{"compound": "K₄Ag₂InAlAs₄", "space_group": "C2/m, No. 12", "method": "r²SCAN+rVV10", "mass per unit volume [g/cm^3]": 4.39, "cohesive energy E_c [eV atom⁻¹]": 2.91}
{"compound": "MgGa₅O₈", "space_group": "P4₃32, No. 212", "method": "r2SCAN", "lowest principal plasma energy [eV]": 2.91, "intermediate-to-maximum principal plasma frequency ratio": 1, "solar absorption efficiency of a flat surface [%]": 60, "daylight transmittance at a film thickness of 10 nm [%]": 95, "plasmonic figure of merit −ε′/ε″ at 633 nm": 0.00, "optical reflectivity at a wavelength of 633 nm [%]": 1}
{"compound": "MgBeSe₂", "space_group": "I-42d, No. 122", "system": "temperature: 300", "method": "HSE06", "lattice contribution to the thermal conductivity at 300 K, maximum over all directions (Boltzmann transport, HSE06) [W/m·K]": 20.11, "directionally averaged lattice thermal conductivity κ_L of the isotopically pure crystal at 300 K from the HSE06 phonon BTE [W/m·K]": 21.15, "four-phonon scattering fraction for heat-carrying phonons at 300 K (BTE, HSE06) [%]": 7.3, "HSE06 BTE mean free path Λ_50 at 50% thermal conductivity accumulation at 300 K [nm]": 122.8, "a-axis lattice thermal conductivity at 300 K (BTE, HSE06) [W/m·K]": 20.11, "lattice thermal conductivity along the b axis at 300 K from the Boltzmann transport equation with HSE06 [W/m·K]": 20.11}
{"compound": "Nb₄C₃Cl₂", "space_group": "P-3m1, No. 164", "method": "r²SCAN+D4, with independent particles", "film extinction coefficient at 193 nm": 1.85, "Re(ñ) of the film at 193 nm": 2.40}
{"compound": "magnesium antimonide", "space_group": "I-42d, No. 122", "method": "r2SCAN", "mass per unit volume [g/cm^3]": 3.56, "decomposition energy ΔE_d (compound minus competing phases) [meV/atom]": 6, "observed": "Mg3Sb2 (α, P-3m1): density 4.088 g/cm³"}
{"compound": "TlPt₃O₆", "space_group": "Cmmm, No. 65", "method": "PBEsol", "E_f [eV atom⁻¹]": -0.62}
{"compound": "enargite-type copper thiophosphate", "method": "Meep, on r²SCAN+rVV10 with the gap of HSE06", "WGP extinction ratio at 193 nm [dB]": 37.0, "optical transmission through the wire-grid polarizer (WGP) at 193 nm [%]": 24}
{"compound": "PtRh₂O₅", "space_group": "C2/c, No. 15", "method": "HSE06", "theoretical direct gap E_g^dir [eV]": 1.49, "mass per unit volume [g/cm^3]": 9.28, "decomposition energy ΔE_d (compound minus competing phases) [meV/atom]": 89}
{"compound": "LuBiO₃", "space_group": "R3c, No. 161", "method": "G0W0 from r²SCAN (with r²SCAN's spin-orbit coupling added)", "theoretical minimum direct band gap (G0W0+SOC) [eV]": 4.20, "theoretical energy difference between the lowest direct and fundamental quasiparticle gaps (G₀W₀ including spin–orbit coupling) [eV]": 0.13}
{"compound": "Rb₂LiSi₄As₅Te₂", "space_group": "Cmc2₁, No. 36", "method": "LDA", "E_f [eV atom⁻¹]": -0.31}
{"compound": "Ba3FeWMoO9", "space_group": "P4mm", "system": "wavelength: 555, thickness: 200", "method": "r²SCAN, for the best-conducting or the mean polarisation", "lowest plasmon resonance energy (max-conductivity or avg. polarization) [eV]": 0.84, "ħω at interband Im ε = 1 (best-conducting or mean polarization) [eV]": 0.64}
{"compound": "Sr4CrV3O12", "space_group": "Cmmm", "method": "r²SCAN+U", "min. optical phonon freq. [cm⁻¹]": 68}
{"compound": "Sc2GeO5", "space_group": "C2/c", "method": "HSE06", "theoretical energy gap [eV]": 6.18}
{"compound": "BaPd2Ge2", "space_group": "I4/mmm", "method": "PBEsol", "theoretical energy gap [eV]": 0.00}
{"compound": "calcium orthostannate", "space_group": "Pbam, No. 55", "method": "r2SCAN", "mass per unit volume [g/cm^3]": 4.79, "decomposition energy ΔE_d (compound minus competing phases) [meV/atom]": -26, "cohesive energy E_c [eV atom⁻¹]": 5.42}
{"compound": "Lu₅Pb₃Ge", "space_group": "C2/m, No. 12", "method": "r2SCAN", "net magnetization [μB per atom]": 0.00}